When monoclinic lanthanum yttrium lutetium oxide La$_2$YLuO$_6$ [Cm, #8] is calculated with DFT-PBE, the mean La–neighbor distance (7 nearest neighbors) is 2.519 Å and the mean Y–neighbor distance (7 nearest neighbors) is 2.405 Å.